Calculated properties

Calculations on the reaction MoCl5 → MoCl4(Cl)* + Cl* (in which the surface's Si-Cl bond parts, with what it took from the surface in brackets) on chlorine-functionalized SiO2(101) in the α-cristobalite phase with 4.9 Cl per nm² (1.63 nm² surface unit cell, gas-phase pressure of 10 Pa) with transition-state theory on rev-vdW-DF2//r2SCAN+rVV10 (remark: this method missed its lab check on sticking probabilities; the product can fall back, so it assumes a further step that takes 1 s) yield a log10 of the net rate per site in s⁻¹, ignoring competing reactions (150 °C) of -14.3, a log10 of the net rate per site in s⁻¹, ignoring competing reactions (250 °C) of -11.9, a log10 of the net rate per site in s⁻¹, ignoring competing reactions (350 °C) of -10.8 and a log10 of the net rate per site in s⁻¹, ignoring competing reactions (450 °C) of -10.9.
Calculations on H2O adsorbed on a full inhibitor layer of trimethylamine (bound by NMe3 → C3H8N* + ½ H2; 3.2 per nm²) on bare Ru(0001) surface (1.57 nm² periodic slab model) with r2SCAN+rVV10 (remark: includes a rearrangement of the surface) yield a change in the cell's dipole moment on adsorption (positive if its positive end points outward) of -0.23 e Å, a change in work function on adsorption of 0.27 eV, a zero-point correction to the adsorption energy of 0.05 eV and a harmonic entropy of adsorption (250 °C, 1 bar) of -121 J/(mol K).
With r2SCAN+rVV10, we obtain for the reaction HfCl4 → HfCl3* + Cl* at a full inhibitor layer of aniline (bound by aniline → aniline*; 1.3 per nm²) on bare Ir(111) surface (1.59 nm² periodic slab model) a reacting Hf-Cl distance at the transition state of 3.54 Å and a reacting Cl-Ir distance at the transition state of 2.39 Å.
With optB88-vdW//r2SCAN+rVV10, we obtain for the reaction Ru(C6H6)(chd·H)* + H2 → Ru(chd·H)(H2)* + C6H6 (with the co-reactant's H-H bond parted) on amorphous Al2O3 with 7.2 OH per nm² after the reaction O-H* + Ru(C6H6)(chd) → O-Ru(C6H6)(chd·H)* (1.11 nm² periodic slab model) (remark: not checked against measurements; one patch of a glass that a learned potential made; the slab has a lower form) a reaction energy (from the separated reactants to the separated products) of 0.77 eV.
Calculations on the reaction NH2* + OctPO3H2 → C8H18O3P* + NH3 (OctPO3H2 = octylphosphonic acid) on amorphous Si3N4, surface groups: 4.3 NH2/nm² + 4.3 NH/nm² (2.33 nm² surface unit cell, gas-phase pressure of 10 Pa) with transition-state theory on r2SCAN+rVV10 (remark: this method missed its lab check on sticking probabilities; its edge-sharing tetrahedra may be unusually reactive; one patch of a glass that a learned potential made; other bonds change too; the slab has a lower form) yield a log10 of the net rate per site in s⁻¹, ignoring competing reactions (150 °C) of 3.0, a log10 of the net rate per site in s⁻¹, ignoring competing reactions (250 °C) of 4.0, a log10 of the net rate per site in s⁻¹, ignoring competing reactions (350 °C) of 3.2 and a log10 of the net rate per site in s⁻¹, ignoring competing reactions (450 °C) of 1.9.
With transition-state theory on optB88-vdW//r2SCAN+rVV10, we obtain for the reaction [C2H5S]* + Ru(tmm)(CO)3 → [C2H5S]Ru(tmm)(CO)2* + CO (Ru(tmm)(CO)3 = tricarbonyl(trimethylenemethane)ruthenium) at a full inhibitor layer of diethyl sulfide (bound by Et2S → C2H5S* + C2H5*; 2.2 per nm²), less one molecule per cell, on clean TiN (100) facet (1.78 nm² surface unit cell, gas-phase pressure of 10 Pa) (remark: not checked against measurements; a spectator ligand has slipped on or left its metal; an unconfirmed saddle; the separated products may be too high; the top may be a constrained point on the way into the layer; with estimated vibrations) a log10 of the net rate per site in s⁻¹, ignoring competing reactions (150 °C) of -7.1, a log10 of the net rate per site in s⁻¹, ignoring competing reactions (250 °C) of -6.2 and a log10 of the net rate per site in s⁻¹, ignoring competing reactions (350 °C) of -5.6.
With transition-state theory on optB88-vdW//r2SCAN+rVV10, we obtain for the reaction [C3H7O]* + Hf(NMe2)4 → NMe2* + [C3H7O]Hf(NMe2)3 (Hf(NMe2)4 = tetrakis(dimethylamido)hafnium) at a full inhibitor layer of isopropanol (bound by iPrOH + OH* → C3H7O* + H2O; 5.0 per nm²) on amorphous HfO2 with 6.7 OH per nm² (1.19 nm² cell, gas at 10 Pa) (remark: not checked against measurements; from a constrained structure, not a true saddle; one patch of a glass that a learned potential made; the separated products may be too high; the top may be a constrained point on the way into the layer; with estimated vibrations) a log10 of the net rate per site in s⁻¹, ignoring competing reactions (150 °C) of -28.7, a log10 of the net rate per site in s⁻¹, ignoring competing reactions (250 °C) of -24.7 and a log10 of the net rate per site in s⁻¹, ignoring competing reactions (350 °C) of -21.9.
Calculations on MoO2Cl2 adsorbed on a full inhibitor layer of butyltrihydroxysilane (bound by Si(nBu)(OH)3 → SiC4H11O3* + ½ H2; 5.2 per nm²) on bare Mo(110) surface (1.54 nm² periodic slab model) with rev-vdW-DF2//r2SCAN+rVV10 (remark: not checked against measurements; includes a rearrangement of the surface; the adsorbed precursor is ionized, so this holds only at about one per cell; the reference layer relaxed to a lower form) yield a molecular adsorption energy (negative if bound) of -0.82 eV.
Calculations on the reaction Hf(MeCp)2Me2 → HfC13H17* + CH3* (Hf(MeCp)2Me2 = dimethylbis(methylcyclopentadienyl)hafnium) on amorphous MoO3 surface bearing 4.1 OH groups per square nanometer, a model of the native oxide on Mo metal (1.46 nm² periodic slab model) with optB88-vdW//r2SCAN+rVV10 (remark: not checked against measurements; its electronic state is in doubt; one patch of a glass that a learned potential made; the path was followed in a higher electronic state; the product isn't quite the equation's) yield a reaction energy (from the separated reactants to the adsorbed products) of -2.27 eV.
Calculations on the reaction Ru(acac)3 → C15H20O6Ru* + H* (by C-H scission; Ru(acac)3 = tris(acetylacetonato)ruthenium) on bare Pt(111) surface (1.67 nm² surface unit cell, gas-phase pressure of 10 Pa) with transition-state theory on rev-vdW-DF2//r2SCAN+rVV10 (remark: this method missed its lab check on sticking probabilities; its electronic state is in doubt) yield a log10 of the reaction probability per collision (250 °C) of -0.1.
Calculations on the reaction HfCpCl3 → Hf(C5H5)Cl2* + Cl* (HfCpCl3 = trichloro(cyclopentadienyl)hafnium) at a full inhibitor layer of acetic acid (bound by AcOH → C2H3O2* + ½ H2; 6.7 per nm²), less one molecule per cell, on bare Cu(111) surface (1.48 nm² surface unit cell, gas-phase pressure of 10 Pa) with transition-state theory on optB88-vdW//r2SCAN+rVV10 (remark: not checked against measurements; from a constrained structure, not a true saddle; the inhibitors move aside, over an unknown barrier; the product can fall back, so it assumes a further step that takes 1 s; the top may be a constrained point on the way into the layer; with estimated vibrations) yield a log10 of the net rate per site in s⁻¹, ignoring competing reactions (150 °C) of -4.8, a log10 of the net rate per site in s⁻¹, ignoring competing reactions (250 °C) of -6.6 and a log10 of the net rate per site in s⁻¹, ignoring competing reactions (350 °C) of -7.7.
With transition-state theory on r2SCAN+rVV10 (no better than guessing on published processes), we obtain for the initial uptake of tetrakis(tert-butoxo)hafnium with no inhibitor on clean TiN(100) vs. a-HfO2 with 6.7 OH/nm² (precursor partial pressure 10 Pa) (remark: this method missed its lab check on sticking probabilities; first steps on ideal surfaces, not a film's selectivity; one patch of a glass that a learned potential made; this approach missed its lab check on selectivity; uptake on TiN(100) may be too high) a log10 of the uptake rate on TiN(100) over that on HfO2 (150 °C) of 0.0, a log10 of the uptake rate on TiN(100) over that on HfO2 (250 °C) of 0.0 and a log10 of the uptake rate on TiN(100) over that on HfO2 (350 °C) of 0.0.
Calculations on methoxo(methyl)bis(methylcyclopentadienyl)hafnium adsorbed on H-passivated Si(110) with a single H bonded to every outermost Si atom (1.25 nm² surface unit cell, gas-phase pressure of 10 Pa) with transition-state theory on ωB97M-V//r2SCAN+rVV10 (remark: not checked against measurements) yield a log10 of the equilibrium fractional coverage by the intact molecule, ignoring reactions (250 °C) of -8.2.
With r2SCAN+rVV10, we obtain for the reaction Si-H* + MoF6 → Si-MoF5* + HF on (0001) face of 4H-SiC with a single hydrogen atom on every outermost silicon (0.98 nm² periodic slab model) (remark: this method missed its lab check on barriers; an electron probably moves on adsorption; its electronic state is in doubt; on the hexagonally stacked one of this polytype's two terraces) an activation barrier (from the adsorbed state) of 2.43 eV.
With transition-state theory on r2SCAN+rVV10, we obtain for (diisopropylamino)silane adsorbed on a full inhibitor layer of aniline (bound by aniline → C6H6N* + ½ H2; 2.7 per nm²), less one molecule per cell, on bare W(110) surface (1.48 nm² surface unit cell, gas-phase pressure of 10 Pa) (remark: not checked against measurements; with estimated vibrations) a log10 of the equilibrium fractional coverage by the intact molecule, ignoring reactions (250 °C) of 0.0.
With transition-state theory on optB88-vdW//r2SCAN+rVV10, we obtain for MoF6 adsorbed on (0001) facet of hexagonal La2O3 bearing 10.0 hydroxyl (OH) groups per square nanometer (1.20 nm² surface unit cell, gas-phase pressure of 10 Pa) (remark: not checked against measurements; includes a surface proton's move; the slab has a lower form; the surface has many forms, and lower ones may exist) a log10 of the equilibrium fractional coverage by the intact molecule, ignoring reactions (250 °C) of 0.0.